First-principles data

LaNiO2(OH) in Pmc21 | r²SCAN+U | total magnetic moment per atom 0.00 μ_B/atom